Simulation summary

Ir self-diffusion along the coincidence interface of Ir(111) with O-terminated α-quartz SiO2(0001), matched at 13:4 surface cells, rotated by 13.9°, SiO2 strained by -0.4% and -0.4% by PBEsol (remark: the same calculation in r2SCAN missed its lab check; an idealized interface; metastable, as the host can rebuild around the defect) => Ir vacancy formation energy 0.37 eV, energy of formation of an Ir self-interstitial 1.15 eV